When an isolated slab with 8 metal-atom layers built from bulk ferroelectric Pca21 ZrO₂ in the (001) orientation ([001] polar axis, fluorine replacing oxygen 2 for 1, 2 O replaced per 27 Å² on each face, face polarity from the unrelaxed cut) is calculated with r2SCAN+rVV10 (remark: not checked against measurements), the relative energy of the parent bulk polymorph, referenced to bulk monoclinic P21/c is 34.8 meV per cation.
When an O atom (bonded to 3 Ga; 3.65 Å from the defect) at interstitial H (charge +1; as a hydroxyl; nearest metals Ga at 2.6 Å, Zn at 2.6 Å, Ga at 2.6 Å, Ga at 2.9 Å and Ga at 3.3 Å) in amorphous In-Ga-Zn oxide (In:Ga:Zn = 2:3:1) is calculated with LAK on r2SCAN geometries (remark: such values missed their lab check; a learned potential made the glass), the C_Q(¹⁷O) is 5.52 MHz.
When a Si atom (bonded to N and 3 C) of intact adsorbed SiMe3(NMe2) on pristine monoclinic HfO₂(1̄11) (θ = 0.76 nm⁻²) is calculated with HSE06 ΔSCF on r2SCAN+rVV10 geometries (remark: not checked against measurements), the Si 2p3/2 core-level shift relative to Si bonded to N and 3 C in gas-phase SiMe3(NMe2) is 0.39 eV.
We ran scalar-relativistic r2SCAN on an isolated pair of neutral Tc and Ba atoms (lowest electronic state found) and found that its E(HOMO) at a distance of 0.35 Å is -3.21 eV, its E(HOMO) at a distance of 0.4 Å is -3.73 eV, its E(HOMO) at a distance of 0.45 Å is -3.96 eV, its E(HOMO) at a distance of 0.5 Å is -5.29 eV, its E(HOMO) at a distance of 0.6 Å is -4.23 eV and its E(HOMO) at a distance of 0.7 Å is -3.61 eV.
We ran r2SCAN on r2SCAN+rVV10 geometries on an N atom (bonded to 2 C and Zr; one of 2 alike) of intact adsorbed ZrCp(NMe2)3 on Ru(0001)-p(2×2)-O (θ = 1/4, hcp sites) (θ = 0.99 nm⁻²) and found that its Bader atomic charge q(N) in the electronic ground state is -1.28 e and its initial-state ΔBE(N 1s) range across like atoms (max − min) is 0.33 eV.
When CoCp2 adsorbed on bare C54-TiSi2(001) (coverage 0.64 × 10¹⁴ cm⁻², molecular state) is calculated with optB88-vdW (remark: not checked against measurements; partly dissociated, with a bond stretched by over 18%; the thin slab distorts; the surface is metastable, as it has a lower form), the E_ads (negative for stable adsorption) is -3.16 eV.
When a Ga atom (neighbours O at 1.94, 1.95, 2.00 and 2.00 Å; H at 1.69 Å; nearest metal Zn at 2.91 Å; 1.69 Å from the defect) at an O vacancy holding two H (charge +2; as one H on metal and a hydroxyl; the missing O was bonded to 2 Ga and 1 Zn; nearest metals Ga at 1.9 Å, Ga at 1.9 Å, Zn at 2.6 Å, In at 3.6 Å and Ga at 3.8 Å) in low-density amorphous InGaZnO₄ (5.24 g/cm³) is calculated with HSE06 ΔSCF on r2SCAN geometries (remark: not checked against measurements; a learned potential made the glass; without the cell's charged background, about 0.2 eV higher per unit of positive charge), the Ga 2p BE shift vs. mean Ga BE of the defect-free film is 0.42 eV.
When a surface Mo atom (bonded to O and 10 Mo, and to F of the adsorbate; 1.1 Å below the adsorbate-free surface's top heavy atom; one of 4 alike) beside reacted XeF2 (split into Xe (with no bond to the surface) and 2 × F (on Mo)) on Mo(110), with half a layer of O in threefold hollows (2×1) (coverage 0.89 per nm²) is calculated with r2SCAN on r2SCAN+rVV10 geometries (remark: other products may be lower), the Bader atomic charge q(Mo) in the electronic ground state is 0.52 e, the q_Bader(Mo) with the core hole (hole charge included) is 0.08 e and the initial-state ΔBE(Mo 3d5/2) range across like atoms (max − min) is 0.13 eV.
We ran r2SCAN ΔSCF on r2SCAN+rVV10 geometries on a B atom (bonded to 3 F, and to O of the surface) of intact adsorbed BF3 on low-cristobalite SiO₂ (101) facet carrying trimethylsilyloxy groups at 2.4/nm² and OH at 2.4/nm² (θ = 0.61 nm⁻²) (remark: its lab check passed, but had no case like this; one of several forms of this termination) and found that its B 1s XPS binding energy referred to the vacuum level of the surface before adsorption and calibrated to a single measured peak is 200.01 eV.
We ran optB88-vdW//rev-vdW-DF2 on the reaction MoOCl4(g) + 6 SiHCl3(g) + H2(g) → MoSi2(s) + 4 SiCl4(g) + 6 HCl(g) + H2O(g) (remark: this method missed its lab check, putting depositions too far uphill) and found that its reaction energy (electronic) is 1.72 eV, its ΔrG at 200 °C, pi = 1 bar for every gas is 0.30 eV, its ΔrG at 300 °C, pi = 1 bar for every gas is -0.01 eV and its ΔrG at 400 °C, pi = 1 bar for every gas is -0.31 eV.
We ran scalar-relativistic r2SCAN on an isolated pair of neutral Cd and Sb atoms (lowest electronic state found, spin-unrestricted) and found that its total spin squared ⟨S²⟩ at an interatomic distance of 0.8 Å is 0.76, its total spin squared ⟨S²⟩ at an interatomic distance of 0.9 Å is 0.75, its total spin squared ⟨S²⟩ at an interatomic distance of 1 Å is 0.76, its total spin squared ⟨S²⟩ at an interatomic distance of 1.1 Å is 0.76, its total spin squared ⟨S²⟩ at an interatomic distance of 1.2 Å is 0.76 and its total spin squared ⟨S²⟩ at an interatomic distance of 1.3 Å is 0.76.
We ran RPBE//r2SCAN+rVV10 on the reaction N-H* + AlMe3 → N-AlMe2* + CH4 (first ligand exchange) on AlN(101̄0) surface terminated by one NH₂ per top-layer Al and one H per top-layer N (surface cell area 0.93 nm²) (remark: not checked against measurements; includes a rearrangement after desorption; other bonds change too) and found that its desorption energy of the gas-phase product is -0.37 eV.